First-principles data

Calculations on an O atom (bonded to 1 In, 1 Ga and 1 Zn at 1.85 to 2.09 Å) in amorphous phase of InGaZnO4 (3 K/ps quench) (defect-free, quenched sample 4) with LAK on r²SCAN geometries (remark: such values missed their lab check; a learned potential made the glass) yield an electric quadrupole coupling constant C_Q of the O-17 nucleus of 5.16 MHz.
With harmonic transition-state theory on r²SCAN+rVV10//rev-vdW-DF2, we obtain for c-[C(CHCH3)CHCHCHCHCH]* + O* → c-[C(CHCH2)CHCHCHCHCH]* + OH* on Mo(111) (remark: the same calculation in rev-vdW-DF2 missed its lab check on barriers) a log10 of the forward rate constant in s⁻¹ at 200 °C, per site at unit coverages of 6.3, a log10 of the forward rate constant in s⁻¹ at 300 °C, per site at unit coverages of 7.5, a log10 of the forward rate constant in s⁻¹ at 400 °C, per site at unit coverages of 8.3 and a lg(k_rev/s⁻¹) at 300 °C, site-normalised, unit coverages of 7.7.
Calculations on splitting of SiH2SiH2(ads) into 2 SiH2(ads) fragments over Si-terminated tetragonal MoSi2 (112) with optB88-vdW//rev-vdW-DF2 (remark: the same calculation in rev-vdW-DF2 missed its lab check) yield an activation energy (Ea) relative to the adsorbed reactant state of 1.06 eV.
With ωB97X-D3(BJ), we obtain for the gas-phase reaction Ru(C2H5)Cp(CO)2 + cyclo[NHSiH2NHSiH2] → Ru(cyclo[NSiH2NHSiH2])Cp(CO)2 + C2H6 (second reactant: a molecular model of a silazane ring of two Si; surface modeled: silicon nitride) (remark: a structure keeps a stray imaginary mode) an activation entropy ΔS‡ at 298 K and 1 bar for the singlet pathway from isolated reactants of -169.2 J/(mol K) and a zero-point vibrational energy contribution to the enthalpy of activation from separated reactants along the singlet path of -13.0 kJ mol⁻¹.
Calculations on the reaction Si-OH + HCl → Si-Cl + H2O of one molecule with one Si-OH bond in amorphous SiO2 with one OH group to six Si (modelled as Si36O75H6) (at one 1.62 Å bond picked for a low transition state, with the attacked Si bonded to 4 O, and the leaving O to 1 H and 1 Si at an angle of 118° to the bond) with PBE0-D3(BJ) on r²SCAN+rVV10 geometries (remark: barely checked against measurements; the glass is a bond-switching model; probably about 0.2 eV too low, to judge by coupled cluster on molecules; a higher saddle may lie on the way) yield a saddle-point energy (isolated molecule + pristine glass taken as zero) of 0.66 eV and an ETS − E(lowest state of the molecule beside the bond) of 1.20 eV.
Calculations on ZrCl4 adsorbate on the (110) face of fluorinated rutile TiO2, 5.2 terminal F/nm² and 5.2 bridging F/nm² (coverage 0.87 per nm², intact) with RPBE-D3//r²SCAN+rVV10 (remark: not checked against measurements; depends on the slab's thickness; the surface is metastable, as it has a lower form) yield an adsorption energy (negative if bound) of -0.22 eV.
With r²SCAN+rVV10, we obtain for the reaction H2 → H* + H* on clean TiC(100) surface (1.21 nm² cell) a H-H distance at the transition state, for a bond that the reaction breaks of 1.22 Å, a lower limit on the imaginary-mode wavenumber at the TS of 854 cm-1 and a ΔZPE‡ relative to the separated reactants of 0.05 eV.
Calculations on a Cl atom (bonded to Mo) of intact adsorbed MoCl5 on bare W(110) surface (coverage 0.88 per nm²) with r²SCAN+rVV10 (remark: may be in another magnetic state; at best metastable, as a reacted form is lower) yield a bond distance R(Cl–Mo) of 2.39 Å and a perpendicular height above the outermost heavy atom of the adsorbate-free substrate of 4.6 Å.